Computed values

compound & space group & case & theory & density of states within about 0.2 eV of the Fermi level [states/eV per atom] & mean Fermi velocity [10⁵ m/s] \\
\hline
fcc gold & - & at 2 gigapascals & DFT (PBE) & 0.271 & 13.96 \\
purple plague (AuAl2) & Fm-3m & on the lattice of AuGa2 & DFT (PBE) & 0.310 & 10.84 \\